DFT results

When CuGaMgSe₃ in Cm, monoclinic is calculated with PET-MAD-S 1.6 (machine-learned potential), the lowest optical-branch frequency at the BZ center (negative for an imaginary mode) is 57.91 cm-1, the directionally averaged lattice thermal conductivity κ_L at room temperature is 5.366 W/(m K) and the average lattice thermal conductivity of the isotopically pure crystal at room temperature is 5.447 W/(m K). When Mo6PtAg in Pm-3 is calculated with PET-OMAD-S (machine-learned potential), the K_0 is 254 GPa. We ran HSE06 on AlInPd₂ in P4/mmm, tetragonal and found that its stiffness matrix element C33 is 185.4 GPa, its stiffness matrix element C44 is 61.81 GPa, its isotropic Poisson ratio (VRH) is 0.343, its v_L (polycrystal) is 4.722 km/s, its polycrystalline transverse sound velocity is 2.307 km/s and its Debye temperature Θ_D from the average sound velocity is 307.1 K. When Mo₂TaW₃ in P4/mmm, tetragonal is calculated with HSE06, the lowest optical-branch frequency at the BZ center (negative for an imaginary mode) is 94.71 cm-1. When AgPt in P4/nmm, tetragonal (at the lattice parameters of RuPt) is calculated with PBEsol, the electronic density of states near the Fermi level (within about 0.2 eV) is 0.782 states/eV per atom and the average Fermi velocity is 4.519 10⁵ m/s. We ran PET-OMat-S (machine-learned potential) on Cu₄HfRu in F4̄3m, cubic (remark: without LO-TO splitting) and found that its ω_max(Γ) is 355 cm-1. When S₃Sb₂Se in Cm, monoclinic is calculated with LDA (remark: doubtful: it includes the strain energy of another functional's geometry), the mixing energy relative to SbSe₂ and SbS₂ in the C2/m structure is -2.218 meV atom⁻¹. We ran PET-OMAD-S (machine-learned potential) on Ag₂MgS₄Si in I4̄2m, tetragonal (remark: without LO-TO splitting) and found that its ω_max(Γ) is 492 cm-1. We ran PBEsol+DMFT on CN₅Nb₆ in P3̄1m, trigonal and found that its maximum PM-phase persistent d-shell moment is 0.067 μ_B, its maximum instantaneous local moment of a d shell is 1.590 μ_B and its mass enhancement m*/m is 1.077. We ran HSE06 on Ga₃Hf₂Ir₃Mg₃Ti in Imm2, orthorhombic ((001)-plane biaxial strain: +1.2%) and found that its calculated E_gap is 1.47 eV. We ran BEEF-vdW on GeS₂Se₂Sn in Pm, monoclinic and found that its mean atomic volume is 25.7 Å³ per atom. We ran sX-LDA on BaLaZn2Si2 in P-3m1 (-1% biaxial strain in the (0001) plane) and found that its electronic density of states near the Fermi level (within about 0.2 eV) is 0.558 states/eV per atom. When BaAg2Sn3 in P6/mmm is calculated with PBEsol+SOC, the electronic density of states near the Fermi level (within about 0.2 eV) is 0.432 states/eV per atom. When GeRu₅ in P3̄m1, trigonal (at the lattice parameters of Fe₅Ge) is calculated with revTPSS, the electronic density of states near the Fermi level (within about 0.2 eV) is 0.954 states/eV per atom. We ran HSE06 on AlFeMnW in F4̄3m, cubic and found that its mean atomic volume is 12.1 Å³ per atom. When Cd₂HgSTe₂ in I4̄m2, tetragonal is calculated with LDA, the mean atomic volume is 30.1 Å³ per atom.